DFT results

## calcite-type ScBO3 (space group R-3c, #167)
DFT-r2SCAN results
formation enthalpy: -3.27 eV per atom

## DyPdTl (space group P-62m)
DFT-r2SCAN results
formation enthalpy: -0.74 eV per atom